When gaseous WCl5(thf) (name: pentachloro(tetrahydrofuran)tungsten) is calculated with binary-encounter-Bethe (BEB) theory on Hartree-Fock orbitals with an ωB97M-V threshold (remark: not checked against measurements; its ionization threshold is unsure), the electron-impact total ionization cross section (TICS) at 70 eV is 29.6 Å², the electron-impact total ionization cross section (TICS) at 100 eV is 28.9 Å², the electron-impact total ionization cross section (TICS) at 200 eV is 23.0 Å², the electron-impact total ionization cross section (TICS) at 500 eV is 13.5 Å² and the electron-impact total ionization cross section (TICS) at 1000 eV is 8.17 Å².